DFT results

## RhAuBi$_{6}$ [C2/m]
r2SCAN+rVV10 results
distance between the nearest rhodium and bismuth atoms: 2.71 Å
distance between the nearest gold and bismuth atoms: 2.83 Å

## La2TiPd3Ge4 [P-4m2]
DFT (r2SCAN) results
unscreened Drude plasma frequency ħω_p: 3.24 eV
lowest principal unscreened plasma frequency: 0.91 eV
lowest plasmon energy: 13.98 eV
Q$_{LSP}$ (−ε′/ε″) at 633 nm: 0.04
solar absorptance α$_{s}$ (opaque): 45 %
fraction of daylight transmitted by a 10-nm-thick film: 29 %

## Cs$_{2}$Nb$_{3}$O$_{5}$Cl$_{7}$ [C2/c]
r2SCAN+rVV10 results
atomic volume: 23.4 Å³/atom

## Sc$_{4}$Pd$_{2}$CuAu [R-3m]
DFT (r2SCAN) results
occupation n_5d per Au atom: 9.6
DOS-weighted average of E − E$_{F}$ over occupied Au 5d states: -5.50 eV

## Ta$_{2}$MoCo [P4/mmm]
DFT (r2SCAN) results
ρλ figure of merit along the worst transport axis: 13.2 ×10⁻¹⁶ Ω m²
spin polarization of the current: 31 %

## Sc2AgSe [Cmcm]
DFT (r2SCAN) results
single-crystal elastic constant C11: 123 GPa
single-crystal elastic constant C12: 41.7 GPa
single-crystal elastic constant C13: 83.6 GPa
single-crystal elastic constant C22: 168 GPa
single-crystal elastic constant C23: 54.7 GPa
single-crystal elastic constant C33: 127 GPa

## AgGa$_{2}$Al$_{3}$ [C2/m]
DFT (r2SCAN) results
occupation n_4d per Ag atom: 9.7
DOS-weighted average of E − E$_{F}$ over occupied Ag 4d states: -5.93 eV
occupation n_4s per Ga atom: 1.2
DOS-weighted average of E − E$_{F}$ over occupied Ga 4s states: -5.89 eV
occupation n_4p per Ga atom: 2.1
DOS-weighted average of E − E$_{F}$ over occupied Ga 4p states: -4.44 eV

## Sr$_{3}$RhGa$_{3}$ [C2/m]
DFT (r2SCAN) results
occupation n_4d per Rh atom: 8.6
DOS-weighted average of E − E$_{F}$ over occupied Rh 4d states: -2.21 eV
occupation n_4s per Ga atom: 1.4
DOS-weighted average of E − E$_{F}$ over occupied Ga 4s states: -6.04 eV
occupation n_4p per Ga atom: 2.6
DOS-weighted average of E − E$_{F}$ over occupied Ga 4p states: -1.65 eV